Calculated properties

Compound & Space group & System & Method & ML force field W$_{adh}$ for the interface with Ag(111) (MLFF-optimised structure, not re-optimised by DFT) [J m-2] & W$_{ad}$/W$_{coh}$ with Ag(111) (MLIP energies and geometry, not DFT-relaxed) & Interfacial energy γ$_{int}$ against Ag(111) computed and optimized with a machine learning interatomic potential without DFT optimization [J m-2] \\
\hline
YWC2 & Pnma & partner: Ag(111), face: (0 0 1) & a learned potential, on a structure that it relaxed and DFT didn't & 2.06 & 0.84 & 1.46 \\